formula  system  method  remark  Ga 2p BE shift vs. the defect-free film's Ga mean (average of 10 Ga sites) [eV]  ΔEB(Ga 2p) relative to the Ga average in the defect-free film (minimum of 10 Ga sites) [eV]  Ga 2p BE shift vs. the defect-free film's Ga mean (highest of 10 sites occupied by Ga) [eV]
low-density amorphous InGaZnO4 (5.24 g/cm³)  metal with a share of the trapped electrons at interstitial H (charge -1; with two electrons trapped on metals)  r2SCAN ΔSCF  not checked against measurements; a learned potential made the glass; without the cell's charged background, about 0.2 eV higher per unit of positive charge; most sites include a lasting rearrangement of the glass; most sites are probably less stable than at charge +1  -0.35  -0.73  -0.13